Simulation summary

Formula, Space group, Case, Functional, Result
trigonal Ti₂Nb₂CN, "P3m1, #156", -, RPA@r²SCAN, heat of formation -0.86 eV atom⁻¹
BeCaO2, I-42d, -, LDA, atomic volume 9.7 Å^3/atom
cubic NbLi₇, "Fm-3m, #225", -, PBEsol, heat of formation 0.45 eV atom⁻¹
tetragonal PdHgIn₄, "P4/mmm, #123", on the lattice of PdZnIn4, PBEsol, density of states within about 0.2 eV of the Fermi energy 0.338 states/eV per atom; G_Hill 25.98 GPa; Hill Young's modulus EH 71.28 GPa; elastic stiffness c11 133.4 GPa; elastic stiffness c12 73.07 GPa; elastic stiffness c13 76.18 GPa